DFT results

- tetragonal CuNaO (space group I4/mmm, No. 139), (001) biaxial strain, ε_∥ = -3.6%, ε_⊥ = 0: RPBE ΔE vs. the undeformed cell 16.83 meV atom⁻¹, direction-averaged in-plane stress σ_ip (positive for tension) -4.936 GPa